Simulation summary

compound & space group & case & functional & remark & result \\
\hline
HfAg3NaTe4 & No. 215 & - & DFT (PBEsol) & - & D_calc 6.115 g cm⁻³; average distance from each atom to its closest neighbor 2.768 angstrom; a 6.551 angstrom; ⟨dNN⟩ (Te site, 5-fold coordination) 2.813 angstrom \\
Na3SeO4F & No. 140 & - & SevenNet-l3i5 (machine-learned potential) & - & frequency of the lowest Γ-point optical mode (negative values denote imaginary frequencies) -99.48 1/cm \\
GaAl2B2P5 & R3m & - & PET-MAD-S 1.6 (machine-learned potential) & - & ΔEf -0.4 eV/atom \\
Ti2ZrSr3O9 & No. 164 & fixed Ba3ZrTi2O9 cell & DFT (PBEsol) & - & average distance from each atom to its closest neighbor 2.145 angstrom; ⟨dNN⟩ (Sr site, 12-fold coordination) 2.857 angstrom \\
Ta2Si & No. 140 & uniaxial strain ∥ [110]: +1.6% & DFT (r2SCAN) & - & volume per atom 16 Å^3/atom \\
Gd3CdO & No. 166 & uniaxial strain ∥ [0001]: -1% & DFT (PBEsol) & - & highest spin magnetic moment among all atomic sites 6.942 μ_B; ΔE vs. the undeformed cell 0.769 meV atom⁻¹; uniaxial stress (+ tensile, − compressive) -1.134 GPa \\
Al2Pd & No. 225 & biaxially strained by -1.5% in the (110) plane & SevenNet-l3i5 (machine-learned potential) & - & ΔE vs. the undeformed cell 2.223 meV atom⁻¹; average in-plane stress (tensile positive) -1.538 GPa \\
AgKCl3 & No. 15 & - & DFT (r2SCAN) & - & D_calc 3.040 g cm⁻³; average distance from each atom to its closest neighbor 2.528 angstrom; a 15.65 angstrom; cell length b 4.264 angstrom; lattice constant c 9.879 angstrom; lattice angle β of the conventional cell 122.9 ° \\
CSe & No. 62 & 0.5 GPa & evGW0@PBEsol & - & calculated minimum direct band gap 5.153 eV \\
HgCu5 & P-62m & - & DFT (PBEsol) & - & ΔEf 0.1 eV/atom \\
AuTa4C2As & No. 187 & biaxially strained by -1.6% in the (0001) plane & DFT (r2SCAN) & - & volume per atom 14 Å^3/atom \\
MnLi2Cl4 & No. 82 & - & PET-OMat-S (machine-learned potential) & - & bulk modulus 13 GPa \\
C14H24Si2 & C2/m & - & r2SCAN+rVV10 & doubtful & directionally averaged hole effective mass (harmonic mean) 2.715 m0 \\
LaAsS4 & No. 88 & - & DFT (r2SCAN) & - & me* 0.58 m0 \\
ordered Mg0.25Cd0.75HfN2 & No. 5 & fixed MgZn3Hf4N8 cell & RS-DDH & - & calculated minimum direct band gap 3.404 eV \\
Zn2PbO3 & No. 71 & - & DFT (PBEsol) & - & bulk modulus 137 GPa \\
HfTaFe4 & P-3m1 & - & DFT (r2SCAN) & - & C33 325.3 GPa; C44 80.95 GPa; highest spin magnetic moment among all atomic sites 2.582 μ_B; ν (Hill average) 0.260; longitudinal sound speed in the polycrystalline material 5.090 km/s; polycrystalline transverse sound velocity 2.899 km/s \\
Bi2PdBa & No. 63 & fixed BaNiBi2 cell & DFT (PBEsol) & - & average distance from each atom to its closest neighbor 2.884 angstrom; ⟨dNN⟩ (Pd site, 5-fold coordination) 2.707 angstrom \\
PdHfSc2 & No. 123 & - & MACE-MPA-0 (machine-learned potential) & - & ΔEf -0.4 eV/atom \\
Si2C3 & R3m & at 6 GPa & DFT-LDA & doubtful: the cells may differ in a second way, such as a distortion that only some of them made, so their differences needn't come from the stated change & electronic DOS in a window of about ±0.2 eV centered on the Fermi energy 0.059 states/eV per atom \\
In2SeS & P-6m2 & +1% biaxial strain in the (0001) plane & rev-vdW-DF2 & doubtful: the gap is so narrow that the bands may be inverted & directionally averaged hole effective mass (harmonic mean) 0.097 m0 \\
Ti4N2O5 & No. 108 & - & DFT (r2SCAN) & - & frequency of the lowest Γ-point optical mode (negative values denote imaginary frequencies) 70.29 1/cm \\
MoVSnS6 & No. 156 & 2 GPa & rev-vdW-DF2 & - & relative volume change -4.440 % \\
Al3In2N4Sb & No. 44 & - & DFT (r2SCAN) & - & volume per atom 15 Å^3/atom \\